Computed values

Task: estimate the HISS result for an In_Hf center in polar orthorhombic hafnium oxide (space group Pca21, No. 29) (net magnetization 1 μB (q = -2), 0 μB (q = -3)) (remark: one charge is never the lowest (negative U); the same atoms are lower as another defect; such values missed their lab check).
Answer: relaxation energy (charge -2, from the geometry of charge -3) 1.61 eV, Huang Rhys factor (charge -2, from the geometry of charge -3) 76, effective phonon energy (charge -2, along the -2/-3 configuration coordinate) 18 meV, relaxation energy (charge -3, from the geometry of charge -2) 1.50 eV, Huang Rhys factor (charge -3, from the geometry of charge -2) 55 and effective phonon energy (charge -3, along the -2/-3 configuration coordinate) 24 meV